Simulation summary

formula, symmetry, system, theory, calculated widest gap near the Fermi level [eV], calculated gap between filled and empty levels [eV]
Y2SSeH2, P-3m1, "neutral Se-on-S antisite defect, 54-atom supercell", DD-PBE0, 2.735, 2.735